| compound | system | functional | remark | Al 2p3/2 core ionization energy (relative to the vacuum level of the surface with no adsorbate, calibrated using one experimental peak) [eV] |
|---|---|---|---|---|
| clean a-Al₂O₃ slab | surface Al atom (bonded to 4 O, and to Cl of the adsorbate; 1.0 Å below the adsorbate-free surface's top heavy atom) beside intact adsorbed ZrCl4, coverage 0.90 per nm² | r²SCAN ΔSCF on r²SCAN+rVV10 geometries | its lab check passed, but had no case like this; one small patch, and a learned potential made the glass; its calibration, in a metal, may not carry over; at best metastable, as a reacted form is lower | 80.54 |
| clean AlN(101̄0) | surface Al atom (bonded to 3 N, and to O of the adsorbate; level with the adsorbate-free surface's top heavy atom; Al-N 1.78 to 1.92 Å, Al-adsorbate O 1.82 Å) beside intact adsorbed W(CO)6, coverage 1.08 per nm² | PBEsol ΔSCF on r²SCAN+rVV10 geometries | its lab check passed, but had no case like this; its calibration, in a metal, may not carry over; at best metastable, as a reacted form is lower; a bond of the surface opens | 77.53 |